Computed values

Within DFT-r2SCAN, NiAgCu2 in I-4m2, tetragonal is found to have a volume of 13 Å³/atom.